| Formula | Space group | System | Theory | Remark | Result | measured |
|---|---|---|---|---|---|---|
| Al3CoMn2 | P4/mmm | neutral manganese on the aluminum site (12-fold site), 24-atom cell, from the pure elements | vdW-DF2 | doubtful: it includes the strain energy of another functional's geometry | energy of formation 1.08 eV | - |
| NiPt14V | P4/mmm | - | PBEsol+DMFT | - | largest long-lived d-shell local moment in the paramagnetic state 0.435 μB; max. instantaneous d moment 1.911 μB | - |
| PdTi | - | (010) surface slab, about 11 Å thick (on the ordered crystal's own axes), with Ni for the outermost Pd | PBEsol | - | ⟨d_NN⟩ 2.539 Å; out-of-plane distance between the outermost atoms 8.835 Å; minimum distance d_min from a substitution site to any atom in the rest of the slab 2.389 Å | - |
| Mg2Cr2O7 | C2/m | (110) surface, 9.9 Å film | PBEsol | - | largest single-site spin moment (m_max) 1.214 μB | - |
| AlB2-type ZrB2 | P6/mmm | (10-11) surface, 8.6 Å film | PBEsol | - | workfunction 4.24 eV | ZrB2 (P6/mmm): work function = 3.74 eV (298 K) |
| Au3InSbBi | P21/m | (100) surface, 14.8 Å film | HSE06 | doubtful: it includes the strain energy of another functional's geometry | surface energy γ 0.37 J m-2 | - |
| Cu2PtFe | P4mm | - | r2SCAN | - | density of states within about 0.4 eV of the Fermi energy 0.521 states/eV per atom; electron spin polarization in an energy window around E_F -42.96 %; largest single-site spin moment (m_max) 3.195 μB | - |
| Sr3Pd2As3 | P21/m | neutral Pd vacancy, 32-atom cell, from the pure elements | optB88-vdW | doubtful: it includes the strain energy of another functional's geometry | energy of formation 0.79 eV | - |
| Ba2Bi2S5 | C2/m | (110) surface, 9.7 Å film | PBEsol | - | ionisation energy 3.88 eV | - |
| InCa3N3(0001) surface | P63/m | 12.5 Å film | PBEsol | - | surface energy γ 0.61 J m-2 | - |
| WMo15 | Cmmm | neutral H interstitial, 32-atom cell | optPBE-vdW | - | density of states within about 0.4 eV of the Fermi energy 0.681 states/eV per atom | - |
| WCa3N3 | P63/m | carbon replacing nitrogen, 1 in 12 | r2SCAN | - | substitution energy 1.91 eV | - |
| HgAs2(10-11) surface | P-3m1 | 8.4 Å film | HSE06 | - | workfunction 4.60 eV | - |
| Ag2Pd9Sc | P4/mmm | copper replacing silver, 1 in 8 | HSE06 | - | density of states within about 0.4 eV of the Fermi energy 0.605 states/eV per atom | - |
| Cu5Ni(010) surface | Amm2 | 5.0 Å film | HSE06 | - | density of states within about 0.2 eV of the Fermi energy 0.199 states/eV per atom | - |
| Al3AgNi(11-20) surface | R3m | 7.1 Å film | BEEF-vdW | - | workfunction 4.33 eV | - |